PBEsol on r2SCAN geometries gives an Ga atom dissolved interstitially in amorphous W₅₀Si₂₀N₃₀ (starting positions at the largest voids, after relaxation, mean over sites) (remark: not checked against measurements; a learned potential made the glass; the glass settled further at some sites) a solution energy (against bulk Ga) of 0.41 eV.

rev-vdW-DF2 predicts that the reaction Sc(N(CH3)2)3* → Sc(CH3NCH2)(N(CH3)2)2* + H* on Al/Sc-terminated Al3Sc(111) precovered with 3.4 N(CH3)2 per nm² (2.03 nm² cell) (remark: this method missed its lab check on clean surfaces' barriers; the surface itself rearranges; the layer rearranges into a higher form than its reference, and a lower one may exist) has an energy of the transition state relative to the gas-phase reactant of -0.36 eV and an energy of the transition state less that on the clean surface, both relative to the gas of 1.65 eV.

HSE06 gives the Er_As defect in monoclinic As₂Se₃ (4e position, CN = 3 (Se), average neighbour distance 2.42 Å) (remark: this charge state isn't settled) a distance from the Er atom to its nearest neighbour, Se (charge +2) of 2.78 Å, a displacement of the Er atom from the lattice site (charge +2) of 1.25 Å, a distance from the Er atom to its nearest neighbour, Se (charge 0) of 2.74 Å, a displacement of the Er atom from the lattice site (charge 0) of 0.70 Å, a distance from the Er atom to its nearest neighbour, Se (charge -2) of 2.79 Å and a displacement of the Er atom from the lattice site (charge -2) of 0.71 Å.

r2SCAN predicts that an O atom (bonded to 3 In and 1 Ga; 3.11 Å from the defect) at an O vacancy holding two H (charge +2; as one H on metal and a hydroxyl; the missing O was bonded to 4 In; nearest metals In at 2.1 Å, In at 2.5 Å, In at 2.6 Å, In at 3.1 Å and In at 3.7 Å) in non-crystalline In–Ga–Zn oxide with [In]:[Ga]:[Zn] = 3:1:1 (remark: such values missed their lab check; a learned potential made the glass) has a quadrupole coupling C_Q of ¹⁷O of -2.26 MHz and a field-gradient asymmetry η of 0.35.

RPBE-D3//r2SCAN+rVV10 predicts that Ti(OiPr)4 adsorbed on bare GaN(10-10) (0.55 intact molecules per nm²) (remark: not checked against measurements) has an adsorption energy (negative if bound) of -3.68 eV.

HSE06 predicts that ZrO₂ (polar orthorhombic, No. 29) doped with V on 3.12% of cation sites and N on 1.56% of anion sites (zero external stress, one Zr₃₁VO₆₃N SQS supercell, one domain, index 1 for the long axis and 3 for the polar axis, pointing along P relative to fluorite) (remark: not checked against measurements) has a piezoelectric constant d31 of -6.1 pm/V, a piezoelectric constant d32 of -2.6 pm/V, a piezoelectric constant d15 of -5.8 pm/V and a piezoelectric constant d24 of 7.5 pm/V.

RPBE on r2SCAN geometries predicts that the Pd_C defect in TaC (space group Fm-3m, No. 225) (rich limits from the elemental reference phases or the onset of spontaneous vacancy formation, neglecting secondary compound phases) (remark: not checked against measurements) has a solution energy (Ta-rich, Pd from bulk Pd) of 3.52 eV and a solution energy (C-rich, Pd from bulk Pd) of 3.93 eV.

PBEsol ΔSCF on r2SCAN+rVV10 geometries predicts that a surface Ti atom (bonded to 4 O, and to O of the adsorbate; 1.4 Å below the adsorbate-free surface's top heavy atom) beside adsorbed atomic O on hydroxylated anatase TiO2(001), with 4.7 terminal OH per nm² (coverage 0.78 per nm²) (remark: the real surface's full reconstruction is left out; its calibration, in a metal, may not carry over; a bond of the surface opens; less sure for a transition metal in a compound) has a core-level Ti 2p3/2 binding energy (from the vacuum level of the adsorbate-free surface, calibrated to one measured line) of 462.69 eV.

r2SCAN+rVV10 gives an O dangling bond (backed by one Hf) near the interface of amorphous HfO₂ on monolayer MoS₂ (1.4 Å into the amorphous HfO2 from interface 1, total charge 0, reaction: O-H + H′2 → O-H′ + HH′) (remark: one path at one site in one model; more than one step, with one saddle converged; not checked against measurements) a forward barrier of 1.19 eV and a reverse barrier of 1.19 eV.

DD-PBE0 on HSE06 geometries gives the (Si_Al + Zn_Al) complex in sapphire (Al₂O₃) (charge +1, spin 1/2, about C1 symmetry, nucleus: Si with 6 O at 1.73 to 1.88 Å, part of the defect, 3.23 Å from the atom with the most spin) (remark: the isotropic part lacks core polarization) an isotropic ²⁹Si hyperfine coupling a of 1.50 MHz and an axial ²⁹Si hyperfine coupling b (A∥ = a + 2b) of -0.18 MHz.

HISS predicts that a Si vacancy near the interface of a Hf₀.₅Zr₀.₅O₂/SiO₂ stack on Si(001) (7.2 Å into the Si from interface 1, upper (001) face of Si against SiO₂, site bonded to 4 Si, EF at the Si VBM, vs. Si) (remark: one site in one model; the defect moves or rebonds away from this site; not checked against measurements) has a formation energy (charge -1) of 5.47 eV.

DD-r2SCAN + one-dimensional multiphonon theory with HSE06 coupling gives the (Sn_Hf + Hᵢ) complex in baddeleyite-type HfO₂ (total magnetization (μB): 0 for q = -1, 1 for q = -2, metastable minimum for q = -1) (remark: one charge is never the lowest (negative U); the pair isn't bound at some charges; from an extrapolated curve; such values missed their lab check badly, and real capture can be far faster) a direct multiphonon capture cross-section at 300 K (electron capture at charge -1) of 4.1e-16 cm².